First-principles data

In2AuPd9 in P4/mmm by SCAN+rVV10 => density of states within about 0.4 eV of the Fermi level 0.812 states/eV per atom
PbTa2K3O9 in P-3m1 by PBEsol => density of states within about 0.4 eV of the Fermi level 0.457 states/eV per atom
Ga2S2Te, Bi substituting for Te (BiTe) in a sheet, 1 in 12 by SOGGA => density of states within about 0.4 eV of the Fermi level 0.230 states/eV per atom
ZrMg3 in P4/mmm, neutral Zr vacancy defect (VZr), 48-atom cell by r2SCAN => density of states within about 0.4 eV of the Fermi level 0.614 states/eV per atom
YMn2Al2C in P4/mmm by r2SCAN => density of states within about 0.4 eV of the Fermi level 0.421 states/eV per atom, spin polarisation near the Fermi level -13.63 %, largest spin moment on one atom 1.507 μB
Pt3Rh8 in C2/m, neutral Rh vacancy defect (VRh) (site 1 of 4), 33-atom cell by MS1 => density of states within about 0.4 eV of the Fermi level 1.316 states/eV per atom
Ni3AuIn2 in P-6m2, neutral In-on-Ni antisite, 36-atom cell by TM => density of states within about 0.4 eV of the Fermi level 0.601 states/eV per atom
Ba4Zn4N in I4/mmm by r2SCAN+D4+SOC => density of states within about 0.4 eV of the Fermi level 0.687 states/eV per atom
Ni4RhHf in F-43m, Pt substituting for Rh (PtRh), 1 in 4 by PBEsol => density of states within about 0.4 eV of the Fermi level 1.310 states/eV per atom
Nb2Hf2CN3 in P4/mmm, Zr substituting for Hf (ZrHf) (next to 6 N), 1 in 8 by PBEsol => density of states within about 0.4 eV of the Fermi level 0.402 states/eV per atom
Ru3Co2Rh3 in Pmm2 by r2SCAN => density of states within about 0.4 eV of the Fermi level 1.103 states/eV per atom, spin polarisation near the Fermi level 2.40 %, largest spin moment on one atom 1.939 μB, energy of mixing from Ru3Rh5 and Ru3Co5 in the Pmm2 structure 27.42 meV/atom
BiSb2Te4 in R-3m, neutral Te vacancy defect (VTe) (6-fold site), 28-atom cell by MS1 => density of states within about 0.4 eV of the Fermi level 0.235 states/eV per atom
Ti4HfN4 in I4/m, Bi substituting for Ti (BiTi), 1 in 16 by PBEsol => density of states within about 0.4 eV of the Fermi level 0.460 states/eV per atom
Ni4CoFe5 in P4/mmm by PBEsol => density of states within about 0.4 eV of the Fermi level 0.991 states/eV per atom, spin polarisation near the Fermi level -19.20 %, largest spin moment on one atom 2.588 μB
Pd3SrP in C2/m, neutral Pd vacancy defect (VPd) (12-fold site), 30-atom cell by r2SCAN => density of states within about 0.4 eV of the Fermi level 0.407 states/eV per atom
HfCoNiSi3 in R3m, Al substituting for Ni, 1 in 4 by PBEsol => density of states within about 0.4 eV of the Fermi level 0.431 states/eV per atom
Bi3Ag4Ba2Sb in P-4m2, neutral Ag vacancy defect (VAg) (site 3 of 3), 30-atom cell by MS-PBEl => density of states within about 0.4 eV of the Fermi level 0.396 states/eV per atom
AgBa6N in R-3, neutral Ag vacancy defect (VAg), 32-atom cell by GAM => density of states within about 0.4 eV of the Fermi level 1.200 states/eV per atom
Ga2CuTe4 in P-42m by HSE06 => density of states within about 0.4 eV of the Fermi level 0.374 states/eV per atom
dihafnium sulfide (Hf2S) in P63/mmc, Mn substituting for Hf (MnHf), 1 in 16 by AM05 => density of states within about 0.4 eV of the Fermi level 0.442 states/eV per atom, spin polarisation near the Fermi level 6.11 %, net spin moment of the cell 4.284 μB, largest spin moment on one atom 3.677 μB
Y4SbBi3 in P2/c, Te substituting for Bi (site 3 of 3), 16.7% Te by LDA => density of states within about 0.4 eV of the Fermi level 0.226 states/eV per atom
Co3FeY2Si4 in P-4m2, neutral Si vacancy defect (VSi) (next to 2 Co, 2 Fe and 1 Si), 40-atom cell by r2SCAN (remark: doubtful) => density of states within about 0.4 eV of the Fermi level 0.557 states/eV per atom, spin polarisation near the Fermi level 2.52 %, net spin moment of the cell 5.154 μB, largest spin moment on one atom 2.736 μB
Ni4Zr3Si4 in Immm, Ti substituting for Zr (TiZr) (12-fold site), 1 in 9 by MS-PBEl => density of states within about 0.4 eV of the Fermi level 0.407 states/eV per atom
ZnCuPtY3Mg3 in P3, neutral Y vacancy defect (VY), 27-atom cell by r2SCAN => density of states within about 0.4 eV of the Fermi level 0.735 states/eV per atom